Simulation summary

- SiBr2I adsorbed on Si-terminated tetragonal WSi2(112): r2SCAN+rVV10//rev-vdW-DF2 (remark: the same calculation in rev-vdW-DF2 missed its lab check) formation energy with HBr(g), SiH4(g), HI(g) and H2(g) as reference species -3.77 eV
- isolated Cd⁰–Lu⁰ atom pair, lowest-energy electronic solution found, head-on encounter, energy as E_CM: scalar-relativistic ωB97M-V (remark: not checked against measurements) minimum internuclear distance at a collision energy of 1 eV 2.409 angstrom, minimum internuclear distance at a collision energy of 3 eV 2.159 angstrom, minimum internuclear distance at a collision energy of 10 eV 1.823 angstrom, minimum internuclear distance at a collision energy of 30 eV 1.514 angstrom, minimum internuclear distance at a collision energy of 100 eV 1.209 angstrom, minimum internuclear distance at a collision energy of 300 eV 0.959 angstrom
- sublimation of 2 mol of solid InBr3 to 1 mol of gaseous In2Br6, layered form in space group C2/m, primitive cell containing 2 formula units: r2SCAN-D4//rev-vdW-DF2 (remark: the same calculation in rev-vdW-DF2 missed its lab check on differences between like compounds; the volume may be wrong, to judge by measurements) static-lattice sublimation energy 166.9 kJ mol⁻¹, heat of sublimation at 298 K 162.1 kJ mol⁻¹
- transition state of the gas-phase abstraction Ru(cymene)(tmm) + CH3 → Ru(cyclo[C(C(CH3)2)CHCHC(CH3)CHCH])(tmm) + CH4, doublet path; cymene: p-cymene, tmm: trimethylenemethane: ωB97X-D3(BJ) absolute value of the imaginary frequency 1618 cm^-1, Σq_Hirshfeld (atoms of reactant 1) 0.01 e, net spin population (α − β) on the first reactant moiety 0.46
- gaseous Rh(CO)3(NO), name: tricarbonyl(nitrosyl)rhodium: ωB97X-D3(BJ) Hirshfeld charge q(Rh) 0.20 e, Hirshfeld partial charge on each coordinated CO -0.04 e, Hirshfeld charge on the nitrosyl ligand -0.08 e
- Ta(NH2)F5 adsorbed on N-terminated ε-TaN(10-11): rev-vdW-DF2 (remark: this method missed its lab check; a bond is so stretched that an adsorbate may be little more than its pieces; some starts fell apart, so it may be short-lived) reaction energy to form it from solid tantalum and gaseous HF, NH3 and H2 -9.40 eV
- HNMe2 adsorbed on α-cristobalite SiO2(101) with 4.9 Si-CH3 per nm², coverage 0.61 per nm², intact: r2SCAN+rVV10 nearest nonbonded approach of adsorbate H to surface H 2.13 angstrom
- the reaction Ru(cymene)* + O* → Ru(cyclo[C(CH(CH2)(CH3))CHCHC(CH3)CHCH])* + OH* on Ru(10-15), cymene: p-cymene: RPBE//rev-vdW-DF2 activation barrier with respect to the separately adsorbed reactants 1.55 eV
- adsorbate-free β-Si3N4(0001), surface N atom (bonded to H and 2 Si; 0.3 Å below the adsorbate-free surface's top heavy atom) beside reacted CH4 (split into CH3 (on Si) and H (on N)), adsorbed at a surface density of 0.67 × 10¹⁴ per cm²: r2SCAN ΔSCF on r2SCAN+rVV10 geometries (remark: its lab check passed, but had no case like this; the surface is metastable, as it has a lower form; other products may be lower) N 1s core-level binding energy (CLBE, from the surface's pre-adsorption vacuum level, aligned to one measured peak) 404.31 eV, N 1s binding energy shift relative to the substrate peak 1.67 eV, N 1s XPS shift due to initial-state effects, measured from the substrate's own peak 1.36 eV, final-state component of the N 1s CLS (referenced to the substrate line) 0.31 eV
- AlN(10-10) surface with one OH on every surface Al atom and one H on every surface N atom, etch step *Al + *OH + HBr(g) → *Al-Br + H2O(g) (HBr turning OH into H2O), simulation cell of 0.93 nm²: r2SCAN+rVV10 (remark: the surface is metastable, as it has a lower form) calculated HOMO–LUMO gap of the thin slab before the step, including surface states 5.09 eV, calculated thin-slab band gap including surface states after the reaction step and removal of any gaseous product 5.08 eV
- Si0.5Ge0.5(100)-(2×1), with one H on each dimer atom, etch step (*Si)Si(OH)3 + H2O(g) + H2O(g) → *SiH + H2O(g) + Si(OH)4(g) (H2O breaking the last Si-Si back bond, with a second H2O as the proton's relay; once the site has reacted with 2 H2O), at the Si that starts bonded to O at 1.63, O at 1.64, O at 1.65 and Si at 2.36 Å, whose 2.36 Å bond breaks, 1.22 nm² cell: HSE06-D3(BJ)//r2SCAN+rVV10 (remark: not checked against measurements; one random arrangement of the alloy) E_coads (both molecules before reaction, negative when bound) -0.95 eV
- GaN (space group P63mc), Mg on Ga's site at the threading screw (c-type) dislocation, Burgers vector [0001], line along [0001], lowest core structure found, one defect per 10.4 Å of line: DFT-r2SCAN nearest-neighbour distance of Mg in the bulk, charge state -1 2.04 angstrom, Löwdin charge of Mg in the bulk, charge state -1 1.64 e
- peroxide O-O bond arising from self-trapping of holes (net charge +2) in low-density InGaZnO4 glass (ρ = 4.75 g·cm⁻³), on atoms at most a few Å from an O site at the VB maximum, starting bond distances to Zn/Zn/In = 1.85/1.91/2.08 Å: DD-PBE0 (remark: a learned potential made the glass; not checked against measurements, and a related check on crystals missed; a single hole may be bound too weakly; one site in one model; includes a lasting rearrangement of the glass) correlation energy U including structural relaxation -0.21 eV
- monoclinic gallium sesquioxide, As(O) defect, at the O site with 4 Ga neighbors (average distance 2.01 Å), spin moment 1 μB in the +4 charge state and 0 μB in the +3 charge state: HISS (remark: it has rearranged away from the named sites; one charge is never the lowest (negative U); an unsure charge correction; one vibration describes it poorly; the host also self-traps holes; such values missed their lab check) luminescence band width at 0 K for capture of a hole by the defect with charge +3 0.46 eV
- isolated Al⁰–Kr⁰ atom pair, lowest unrestricted SCF solution located: scalar-relativistic r2SCAN expectation value of S² at a separation of 1.8 Å 0.77, expectation value of S² at a separation of 2 Å 0.77, expectation value of S² at a separation of 2.2 Å 0.77, expectation value of S² at a separation of 2.4 Å 0.77, expectation value of S² at a separation of 2.6 Å 0.76, expectation value of S² at a separation of 2.8 Å 0.76
- gaseous GaH2(SH): PBE0-D3(BJ) r(Ga-H) between the central atom and the ligand 1.544 angstrom, r(Ga-S) between the central atom and the ligand 2.190 angstrom, intrinsic atomic orbital charge on the central Ga 0.49 e, q_Bader(Ga), central atom 1.20 e
- gas-phase reaction RuCp(dmpd) + NH3 → RuCp(NH2) + Hdmpd, dmpd: 2,4-dimethylpentadienyl: CCSD(T)//PBE0-D3(BJ) (remark: not checked against measurements; the saddle lies below the separated products; the barrier from the reactants' complex may be much higher) enthalpy of activation at 298 K (one step, relative to separated reactants) 104.4 kJ mol⁻¹
- 4-layer stack of H-MoTe2 in AbA CaC AcA CbC stacking, site order: bottom to top, uppercase = anion: rev-vdW-DF2 (remark: not checked against measurements) Δz between the facing atomic planes of layers 1 and 2 (bottom layer = 1) 3.444 angstrom, Δz between the facing atomic planes of layers 2 and 3 (bottom layer = 1) 3.407 angstrom, Δz between the facing atomic planes of layers 3 and 4 (bottom layer = 1) 3.444 angstrom
- the aqueous cleavage of the Si-H bond of SiHF2-H by HF, 3 further explicit waters, etchant at 1 mol/L, associative path: ωB97M-V/SMD//B3LYP-D4 (remark: this method missed its lab check) electronic energy of the entrance-channel complex relative to the separated-reactant asymptote -18.8 kJ mol⁻¹, relative electronic energy of TS1 (Si–F formation and 2 H transfers, separated reactants taken as zero) -18.2 kJ mol⁻¹, electronic energy change on forming the intermediate adduct from the isolated reactants -43.5 kJ mol⁻¹, ΔE_el(TS2, Si–H cleavage + H transfer) vs. separated reactants 13.9 kJ mol⁻¹, electronic energy of the product complex relative to the isolated reactants -111.6 kJ mol⁻¹
- the reactant complex of the gas-phase ligand exchange RhCp(CO)2 + Al(CH3)3 → Rh(CH3)(CO)2 + Al(CH3)2Cp, singlet: ωB97X-D3(BJ) scissile Rh–C bond distance 2.21 angstrom, rhodium-carbon bond order from Mayer analysis for the bond that the reaction breaks 1.85, scissile Al–C bond distance 1.98 angstrom, aluminum-carbon bond order from Mayer analysis for the bond that the reaction breaks 1.06, r(Rh–C) for the bond made in the reaction 3.65 angstrom, Mayer bond order of the new Rh–C bond made by the reaction 0.00
- gas-phase dissociative ionization e⁻ + GaMe2(NC4H8) → GaMe(NC4H8) + CH3⁺ + 2 e⁻, ligand: pyrrolidino: B2GP-PLYP-D3(BJ)//ωB97X-D3(BJ) (remark: not checked against measurements) thermodynamic energy threshold E_thr at 0 K 13.00 eV
- fluorinated anatase TiO2(101), with 5.2 terminal F and 5.2 bridging F per nm², etch step *TiF2 + *O + HF(g) + H2O(g) → *TiF2-F + *O-H + H2O(g) (HF splitting its H-F bond over TiF2 and O, with H2O as the proton's relay), 1.16 nm² cell: RPBE//r2SCAN+rVV10 (remark: not checked against measurements) E_coads of both molecules before reaction (negative if bound) 0.01 eV, net reaction energy including product desorption, relative to the separated reactants 1.29 eV
- H3PO4-assisted hydrolysis of the Si–O bond in the silicon oxynitride cluster model Si(NH2)3-OSiH3 in aqueous solution, 3 additional explicit H₂O, etchant at 1 mol L⁻¹, associative reaction path: r2SCAN-D4/SMD//B3LYP-D4 (remark: this method missed its lab check; in ωB97M-V/SMD it lies below a neighboring minimum, so is no barrier from that side) ΔG(TS3, 2 H transfers) vs. separated reactants at 25 °C -20.0 kJ mol⁻¹, Gibbs free energy change at 25 °C from the separated reactants to transition state 4 (H-transfer step) -60.7 kJ mol⁻¹
- monoclinic ordered In0.125Al0.875N (space group Cm), Be(Al) defect, ordered alloy, Wyckoff position 4b, coordinated by 4 N at an average distance of 1.89 Å: r2SCAN with HSE06 band edges (remark: a further charge may be stable; this method missed its lab check) most positive stable charge 0.00 e, lowest stable charge state q -1 e